Computed values

rutile GeO2, rhodium-for-germanium substitution (Rh_Ge), charge 0, spin 1/2, about D2h symmetry by hybrid DFT (HSE06) => N↑ − N↓ summed over all Ge atoms -0.01 electrons, N↑ − N↓ summed over all O atoms 0.32 electrons, N↑ − N↓ summed over all Rh atoms 0.69 electrons